## Li6O2BrCl (P4/mmm), 1 + 1 superlattice
MACE-MPA-0 (machine-learned potential) results
formation energy: -1.84 eV per atom

## ordered NbAs₀.₅P₀.₅ (#31), 2/2 superlattice
DFT-PBE results
remark: doubtful: it includes the strain energy of another functional's geometry
formation energy: -0.82 eV per atom

## YAgSn (#186)
AM05 results
remark: doubtful: it includes the strain energy of another functional's geometry
formation energy: -0.65 eV per atom

## Ga₂AlAs₂Sb (#44)
PW91 results
remark: doubtful: it includes the strain energy of another functional's geometry
formation energy: -0.30 eV per atom

## In₂Te₃, isolated sheet
SevenNet-0 (machine-learned potential) results
remark: doubtful: it includes the strain energy of another functional's geometry
formation energy: -0.29 eV per atom

## GeBi₂SeTe₃, isolated sheet
DFT-PBEsol results
remark: doubtful: it includes the strain energy of another functional's geometry
formation energy: -0.18 eV per atom

## ordered Ga₀.₇₅Al₀.₂₅Sb₀.₅As₀.₅ (#38), 1/1 superlattice
PET-MAD-S 1.6 (machine-learned potential) results
formation energy: -0.33 eV per atom

## Zr₂TaTiSi₄ (#6), 1/1 superlattice
PET-MAD-S 1.6 (machine-learned potential) results
formation energy: -0.81 eV per atom

## CoZnOSe (#156)
DFT-PBEsol results
formation energy: -0.40 eV per atom

## FeWSi₂ (#38)
DFT-PBE results
remark: doubtful: it includes the strain energy of another functional's geometry
formation energy: 0.00 eV per atom

## GdScO₃ (#156), 1/1 superlattice
DFT-PBE results
formation energy: -3.37 eV per atom

## rutile WO₂ (#136)
DFT-PBE results
formation energy: -1.86 eV per atom
expt.: WO2 (monoclinic, P21/c): formation enthalpy = -590 kJ/mol